Computed values

bare Cu(111) versus amorphous HfO2 with 6.7 OH per nm², initial uptake of methoxo(methyl)bis(methylcyclopentadienyl)hafnium after the inhibitor butylphosphonic acid (100 Pa; a layer with a one-molecule gap in each cell wherever it stays), precursor at 10 Pa / transition-state theory on rev-vdW-DF2//r²SCAN+rVV10 (no better than guessing on published processes) (remark: this method missed its lab check on sticking probabilities; first steps on ideal surfaces, not a film's selectivity; one patch of a glass that a learned potential made; this approach missed its lab check on selectivity; uptake on Cu(111) may be too low; uptake on HfO2 is rough) / log10(R_Cu(111)/R_HfO2) for uptake at 150 °C: -24.5 / log10(R_Cu(111)/R_HfO2) for uptake at 250 °C: -20.1 / log10(R_Cu(111)/R_HfO2) for uptake at 350 °C: -17.2